Computed values

Calculations on the point defect F_O in rutile (titanium(IV) oxide) (charge 0, spin 1/2, about Cs symmetry, nucleus: Ti with 5 O at 1.98 to 2.04 Å and 1 F at 2.08 Å, with the most spin) with r²SCAN on HSE06 geometries (remark: hardly checked against measurements for such a metal; much of the isotropic part may be the PAW potential's error; the orbital term is left out, and may be large; in a test radical the isotropic part was over 25% off the all-electron value) yield a ⁴⁷Ti Fermi contact term a_iso of 12.8 MHz.